AlB2-type yttrium diboride (101̄1) (P6/mmm, no. 191)
functional: PBE
surface energy γ: 1.70 J/m²

strontium ruthenium silicide SrRuSi (P4/nmm, no. 129), (001) surface plane
functional: PBE
surface energy γ: 0.25 J/m²